According to r2SCAN, Ca8Pd5AuZn2 (Fmm2) has a mean distance from Pd to its 2 nearest neighbours of 2.686 Å.